DFT results

Calculations on monoclinic Sr₂ZnTaO₆ (strontium zinc tantalum oxide) (space group C2/m) with DFT-r2SCAN yield a logarithmic volume derivative of the magnetic moment of 0.40 and a bulk modulus B of 137 GPa.

With DFT-r2SCAN, we obtain for Co4PdAl5 (space group P4/mmm) a logarithmic volume derivative of the magnetic moment of 2.86 and a bulk modulus B of 175 GPa.

Calculations on monoclinic BiMnGeO₅ (space group C2/c) with r2SCAN+U yield a logarithmic volume derivative of the magnetic moment of 0.17 and a bulk modulus B of 106 GPa.

With DFT-r2SCAN, we obtain for La2ScSn2 (space group P4/mbm) a logarithmic volume derivative of the magnetic moment of 2.03 and a bulk modulus B of 61.0 GPa.

With DFT-r2SCAN, we obtain for Y2FeNi (space group Amm2) a logarithmic volume derivative of the magnetic moment of 0.73 and a bulk modulus B of 69.0 GPa.

With DFT-r2SCAN, we obtain for orthorhombic VNiAs (vanadium nickel arsenide) (space group Pnma) a logarithmic volume derivative of the magnetic moment of 1.72 and a bulk modulus B of 152 GPa.

Calculations on Mn6Si2B (space group P-62m) with DFT-r2SCAN yield a logarithmic volume derivative of the magnetic moment of 0.86 and a bulk modulus B of 138 GPa.

With DFT-r2SCAN, we obtain for MgCo4P2 (space group P42/mnm) a logarithmic volume derivative of the magnetic moment of 4.24 and a bulk modulus B of 176 GPa.

Calculations on Fe3PdP2 (space group Pmc21) with DFT-r2SCAN yield a logarithmic volume derivative of the magnetic moment of 1.41 and a bulk modulus B of 180 GPa.

With DFT-r2SCAN, we obtain for hexagonal La-Y-Al compound LaY₅Al₃ (space group P-62m) a logarithmic volume derivative of the magnetic moment of 0.77 and a bulk modulus B of 53.1 GPa.

Calculations on cubic La₂Fe₂O₇ (lanthanum iron oxide) (space group Fd-3m) with r2SCAN+U yield a logarithmic volume derivative of the magnetic moment of 0.31 and a bulk modulus B of 165 GPa.

With DFT-r2SCAN, we obtain for tetragonal Mn₂TiSi (manganese titanium silicide) (space group P4/mmm) a logarithmic volume derivative of the magnetic moment of 2.41 and a bulk modulus B of 121 GPa.